Simulation summary

Formula, Symmetry, Method, Real dielectric function ε1(633 nm), ε″(633 nm)
Cu5As, "Cmme, #67", r2SCAN, -14, 20
Pt2ScB, "P6222, #180", r2SCAN, 6.2, 23
Mg7In2Ga, P3m1, r2SCAN, 7.3, 68
RuTaSc, "Cmcm, #63", r2SCAN, 8.9, 32